Compound  Symmetry  Method  Result
Zr4CuAl  I422, No. 97  r²SCAN  optical dielectric constant (real part, 633 nm) -5.0; imaginary dielectric function ε_2(633 nm) 23
Ba2AgAuAs2  P-6m2, No. 187  r2SCAN+rVV10  avg. Bader charge (Ba) 1.35 e; avg. Bader charge (Ag) -0.21 e; avg. Bader charge (Au) -0.62 e; avg. Bader charge (As) -0.94 e
YMnCo4  F-43m  r2SCAN + SOC  μ_orb of Y (spins ∥ a) -0.008 μ_B; μ_orb of Mn (spins ∥ a) 0.008 μ_B; μ_orb of Co (spins ∥ a) 0.089 μ_B
ZrCoRuSn  F-43m  r²SCAN  volume 16.2 Å³/atom
Nd(IO3)3  P2_1/c, No. 14  r²SCAN  elastic constant C44 26.8 GPa; elastic constant C55 33.2 GPa; elastic constant C66 18.2 GPa; elastic constant C15 7.0 GPa; elastic constant C25 0.9 GPa; elastic constant C35 1.4 GPa
CsMnUS3  Cmcm, No. 63  r2SCAN+rVV10  Bader volume averaged over Cs sites 36.7 Å³; Bader volume averaged over Mn sites 13.3 Å³; Bader volume averaged over U sites 20.3 Å³; Bader volume averaged over S sites 31.3 Å³
Y2MgZn4  C2/m, No. 12  r²SCAN  elastic constant C44 47.1 GPa; elastic constant C55 33.5 GPa; elastic constant C66 46.4 GPa; elastic constant C15 12.6 GPa; elastic constant C25 -14.5 GPa; elastic constant C35 5.8 GPa
BiInO4  P2/c, No. 13  r²SCAN  Pugh's ratio B/G 2.47; longitudinal speed of sound 5.24 km s⁻¹; transverse sound velocity 2.68 km s⁻¹; average acoustic velocity 3.01 km s⁻¹; Θ_D 380 K; minimum lattice contribution to the thermal conductivity 1.1 W/(m K)
SmMgPt  P-62m  r²SCAN  λ_dip (reflectance) 390 nm; reflectivity at the bottom of the spectral dip 36 %
Sc6Cu5Al  Cmmm, No. 65  r²SCAN  heat of formation -0.30 eV per atom
YAgZn4  P6/mmm, No. 191  r²SCAN  heat of formation -0.27 eV per atom
LaCoNiP2  I-4m2, No. 119  r²SCAN  heat of formation -1.04 eV per atom
YCoRhGe2  I-4m2, No. 119  r²SCAN  ρλ along the worst axis 19.0 ×10⁻¹⁶ Ω m²
Pt5Cu3  P1, No. 1  r²SCAN  plasma frequency ω_p 3.49 eV; r.m.s. Fermi speed 2.75 ×10⁵ m/s; resistivity–mean free path product (ρλ) 12.8 ×10⁻¹⁶ Ω m²; min. plasma freq. 2.96 eV; Drude plasma energy (maximum over directions) 3.80 eV; ρ_0λ along the best axis 11.3 ×10⁻¹⁶ Ω m²
Cs2W(O2)4  P21/c  r2SCAN shifted to the HSE06 gap  energy at which direct absorption first reaches 1 per micrometre 4.33 eV; calculated excess of the optical onset over the energy gap 0.13 eV; energy at which direct absorption first reaches 10 per micrometre 4.50 eV; direct absorption coefficient at 589 nm 0.00 per μm; ideal solar cell efficiency for a 0.5 μm thick absorber with direct absorption only 0.0 %
K4YNp3O12  Im-3m, No. 229  r²SCAN  electron effective mass m* 3.30 m_e